First-principles data

Pt(cyclo[C(CH2)CHCHCHCH])* on Pt(111) | rev-vdW-DF2 (remark: an adsorbate's ring lies on the surface, and has nearly left its metal) | shortest bond from adsorbate Pt to surface Pt 2.56 Å | shortest bond from adsorbate C to surface Pt 2.09 Å | Pt-C bond length within the adsorbate 2.08 Å | longest C-C bond length within the adsorbate 1.51 Å